## Mg3Al11 (space group Immm, No. 71)
DFT (r2SCAN) results
⟨V_Bader⟩(Mg): 7.0 Å³
⟨V_Bader⟩(Al): 21.3 Å³

## La3Pd2AgIn3 (space group P-62m, No. 189)
DFT (r2SCAN) results
⟨V_Bader⟩(La): 23.1 Å³
⟨V_Bader⟩(Pd): 26.4 Å³
⟨V_Bader⟩(Ag): 23.0 Å³
⟨V_Bader⟩(In): 25.9 Å³

## Y2Cu3Si (space group Pmm2, No. 25)
DFT (r2SCAN) results
⟨V_Bader⟩(Y): 15.4 Å³
⟨V_Bader⟩(Cu): 19.2 Å³
⟨V_Bader⟩(Si): 21.8 Å³

## Tl2BaTe2 (space group R-3m)
r2SCAN+rVV10 results
⟨V_Bader⟩(Tl): 32.0 Å³
⟨V_Bader⟩(Ba): 29.5 Å³
⟨V_Bader⟩(Te): 48.7 Å³

## Bi7Sb3 (space group R3m, No. 160)
r2SCAN+rVV10 results
⟨V_Bader⟩(Bi): 34.3 Å³
⟨V_Bader⟩(Sb): 33.9 Å³

## TaAl (space group Cmmm)
DFT (r2SCAN) results
⟨V_Bader⟩(Ta): 19.9 Å³
⟨V_Bader⟩(Al): 13.2 Å³

## CaPdCuGa (space group R3m, No. 160)
DFT (r2SCAN) results
⟨V_Bader⟩(Ca): 15.1 Å³
⟨V_Bader⟩(Pd): 25.3 Å³
⟨V_Bader⟩(Cu): 19.1 Å³
⟨V_Bader⟩(Ga): 19.7 Å³

## yttrium sulfide fluoride (YSF) (space group Pnma, No. 62)
DFT (r2SCAN) results
⟨V_Bader⟩(Y): 13.5 Å³
⟨V_Bader⟩(S): 33.7 Å³
⟨V_Bader⟩(F): 14.3 Å³

## LaAmI4 (space group C2/c, No. 15)
r2SCAN+rVV10 results
⟨V_Bader⟩(La): 24.4 Å³
⟨V_Bader⟩(Am): 25.2 Å³
⟨V_Bader⟩(I): 44.2 Å³

## elemental phosphorus (P) (space group P-3m1, No. 164)
r2SCAN+rVV10 results
⟨V_Bader⟩(P): 21.6 Å³

## Mg2Pt5Si (space group Pbam, No. 55)
DFT (r2SCAN) results
⟨V_Bader⟩(Mg): 4.8 Å³
⟨V_Bader⟩(Pt): 19.7 Å³
⟨V_Bader⟩(Si): 9.7 Å³

## Ca2MgZn2 (space group Cmmm, No. 65)
DFT (r2SCAN) results
⟨V_Bader⟩(Ca): 16.3 Å³
⟨V_Bader⟩(Mg): 30.8 Å³
⟨V_Bader⟩(Zn): 32.0 Å³

## Cd2PdNpO6 (space group C2/m, No. 12)
r2SCAN+U results
⟨V_Bader⟩(Cd): 15.2 Å³
⟨V_Bader⟩(Pd): 17.5 Å³
⟨V_Bader⟩(Np): 14.2 Å³
⟨V_Bader⟩(O): 12.8 Å³

## Y2CrIr3 (space group R-3m)
DFT (r2SCAN) results
⟨V_Bader⟩(Y): 14.1 Å³
⟨V_Bader⟩(Cr): 11.8 Å³
⟨V_Bader⟩(Ir): 22.1 Å³

## Pb2V3O9 (space group Cc, No. 9)
r2SCAN+U results
⟨V_Bader⟩(Pb): 20.8 Å³
⟨V_Bader⟩(V): 7.3 Å³
⟨V_Bader⟩(O): 14.2 Å³

## YAu3 (space group P63/mmc)
DFT (r2SCAN) results
⟨V_Bader⟩(Y): 14.1 Å³
⟨V_Bader⟩(Au): 22.1 Å³

## V4Mo2Cr3 (space group P-3m1, No. 164)
DFT (r2SCAN) results
⟨V_Bader⟩(V): 11.2 Å³
⟨V_Bader⟩(Mo): 18.2 Å³
⟨V_Bader⟩(Cr): 13.3 Å³

## monoammine lithium borohydride (Li(NH3)BH4) (space group Pnma, No. 62)
r2SCAN+rVV10 results
⟨V_Bader⟩(Li): 3.4 Å³
⟨V_Bader⟩(B): 3.8 Å³
⟨V_Bader⟩(N): 19.8 Å³
⟨V_Bader⟩(H): 8.1 Å³

## Li11Co2O8 (space group Pmm2)
r2SCAN+U results
⟨V_Bader⟩(Li): 3.0 Å³
⟨V_Bader⟩(Co): 11.0 Å³
⟨V_Bader⟩(O): 17.4 Å³

## In2Ga3Sn2 (space group P-1, No. 2)
DFT (r2SCAN) results
⟨V_Bader⟩(In): 25.5 Å³
⟨V_Bader⟩(Ga): 20.8 Å³
⟨V_Bader⟩(Sn): 28.7 Å³

## Sc2IrSi (space group Amm2, No. 38)
DFT (r2SCAN) results
⟨V_Bader⟩(Sc): 11.3 Å³
⟨V_Bader⟩(Ir): 29.6 Å³
⟨V_Bader⟩(Si): 22.0 Å³

## D019 Co3Pt
DFT (r2SCAN) results
⟨V_Bader⟩(Co): 10.1 Å³
⟨V_Bader⟩(Pt): 17.6 Å³

## YbBe13 (space group Fm-3c, No. 226)
DFT (r2SCAN) results
⟨V_Bader⟩(Yb): 14.7 Å³
⟨V_Bader⟩(Be): 9.0 Å³

## YbFe6Ga6 (space group Immm)
DFT (r2SCAN) results
⟨V_Bader⟩(Yb): 14.4 Å³
⟨V_Bader⟩(Fe): 12.7 Å³
⟨V_Bader⟩(Ga): 15.4 Å³

## C28H32Br2CuN8O2 (space group P-1)
r2SCAN+rVV10 results
⟨V_Bader⟩(N): 11.9 Å³
⟨V_Bader⟩(H): 5.8 Å³
⟨V_Bader⟩(Cu): 9.9 Å³
⟨V_Bader⟩(C): 10.2 Å³
⟨V_Bader⟩(O): 18.7 Å³
⟨V_Bader⟩(Br): 39.7 Å³

## ordered Hf4.5Ti0.5In (space group P4/mmm, No. 123)
DFT (r2SCAN) results
⟨V_Bader⟩(Hf): 21.0 Å³
⟨V_Bader⟩(Ti): 14.8 Å³
⟨V_Bader⟩(In): 26.6 Å³

## C10H18Cl2O2 (space group P2_1, No. 4)
r2SCAN+rVV10 results
⟨V_Bader⟩(C): 7.5 Å³
⟨V_Bader⟩(H): 6.0 Å³
⟨V_Bader⟩(O): 14.7 Å³
⟨V_Bader⟩(Cl): 29.8 Å³

## Zr2Cu2Si3 (space group Cmcm, No. 63)
DFT (r2SCAN) results
⟨V_Bader⟩(Zr): 14.2 Å³
⟨V_Bader⟩(Cu): 13.2 Å³
⟨V_Bader⟩(Si): 17.2 Å³

## Ga2SnSe4 (space group Cccm, No. 66)
r2SCAN+rVV10 results
⟨V_Bader⟩(Ga): 13.6 Å³
⟨V_Bader⟩(Sn): 24.4 Å³
⟨V_Bader⟩(Se): 31.1 Å³

## tetragonal double perovskite Sr2GaSbO6
DFT (r2SCAN) results
⟨V_Bader⟩(Sr): 15.5 Å³
⟨V_Bader⟩(Ga): 6.8 Å³
⟨V_Bader⟩(Sb): 8.5 Å³
⟨V_Bader⟩(O): 12.6 Å³

## AmTc2O8 (space group P-3m1, No. 164)
r2SCAN+rVV10 results
⟨V_Bader⟩(Am): 19.2 Å³
⟨V_Bader⟩(Tc): 10.9 Å³
⟨V_Bader⟩(O): 16.0 Å³

## Rb3Ce(AsO4)2 (space group P-3m1, No. 164)
r2SCAN+U results
⟨V_Bader⟩(Rb): 25.8 Å³
⟨V_Bader⟩(Ce): 17.9 Å³
⟨V_Bader⟩(As): 7.9 Å³
⟨V_Bader⟩(O): 17.8 Å³